tetragonal rutile SnO₂, V_Sn, charge -3, spin 1/2, about C1 symmetry, nucleus: Sn with 6 O at 1.96 to 2.11 Å, 3.84 Å from the atom with the most spin by r2SCAN on HSE06 geometries (remark: the isotropic part lacks core polarization) => isotropic ¹¹⁹Sn hyperfine coupling constant A_iso 28.4 MHz, anisotropic ¹¹⁹Sn hyperfine coupling constant b (A∥ = a + 2b) -0.45 MHz
quartz (SiO₂) [P3₂21], nearest-neighbor Sn_Si–Fᵢ pair, charge 0, spin 1/2, about C1 symmetry, nucleus: Sn with 4 O at 1.90 to 2.07 Å and 1 F at 2.02 Å, part of the defect, 2.07 Å from the atom with the most spin by PBEsol on HSE06 geometries (remark: HSE06, which gave the structure, may spread the hole too far; the isotropic part lacks core polarization) => isotropic ¹¹⁹Sn hyperfine coupling constant A_iso 171 MHz, anisotropic ¹¹⁹Sn hyperfine coupling constant b (A∥ = a + 2b) 6.39 MHz
diamond cubic Si [Fd3̄m], nearest-neighbor Sn_Si–Cᵢ pair, charge -1, spin 1/2, about Cs symmetry, nucleus: Sn with 4 Si at 2.55 to 2.63 Å, part of the defect, 3.24 Å from the atom with the most spin by HSE06 (remark: probably depends on the cell's size; the isotropic part lacks core polarization) => isotropic ¹¹⁹Sn hyperfine coupling constant A_iso -527 MHz, anisotropic ¹¹⁹Sn hyperfine coupling constant b (A∥ = a + 2b) 24.3 MHz
InGaZnO₄ [P2/m], nearest-neighbor Sn_Ga–V_Zn pair, Ga and Zn ordered in rows, charge 0, spin 1/2, about C1 symmetry, nucleus: Sn with 5 O at 1.95 to 2.05 Å, part of the defect, 4.84 Å from the atom with the most spin by PBEsol on HSE06 geometries (remark: this charge is never the stable one; the isotropic part lacks core polarization) => isotropic ¹¹⁹Sn hyperfine coupling constant A_iso 10.0 MHz, anisotropic ¹¹⁹Sn hyperfine coupling constant b (A∥ = a + 2b) -0.37 MHz